Calculated properties

With r2SCAN+U, we obtain for Sr<sub>3</sub>CrSn<sub>2</sub>O<sub>9</sub> (strontium chromium tin oxide) (space group C2/m) a shear modulus of 98.3 GPa, an E-modulus of 248 GPa, a Poisson's ratio ν of 0.26, a ρ<sub>calc</sub> of 6.10 g/cm³, a bulk modulus of 171 GPa and an A^U of 0.03. With r2SCAN, we obtain for HfZr<sub>2</sub>PtAu<sub>2</sub>Al<sub>3</sub> (space group Amm2) a shear modulus of 77.1 GPa, an E-modulus of 199 GPa, a Poisson's ratio ν of 0.29, a ρ<sub>calc</sub> of 10.5 g/cm³, a bulk modulus of 155 GPa and an A^U of 0.32. With r2SCAN, we obtain for Gd<sub>3</sub>In<sub>5</sub> intermetallic (space group Cmcm) a shear modulus of 25.0 GPa, an E-modulus of 66.0 GPa, a Poisson's ratio ν of 0.32, a ρ<sub>calc</sub> of 8.24 g/cm³, a bulk modulus of 60.9 GPa and an A^U of 0.26. Calculations on Sr<sub>2</sub>Pd<sub>4</sub>InGe<sub>3</sub> (strontium palladium indium germanide) (space group P-4m2) with r2SCAN yield a shear modulus of 28.2 GPa, an E-modulus of 76.5 GPa, a Poisson's ratio ν of 0.36, a ρ<sub>calc</sub> of 7.55 g/cm³, a bulk modulus of 88.7 GPa and an A^U of 0.72.